{"compound": "orthorhombic BaMgAg2Au intermetallic", "space_group": "Imm2", "method": "DFT (PBEsol)", "resistivity at 300 K [μΩ cm]": 18.5}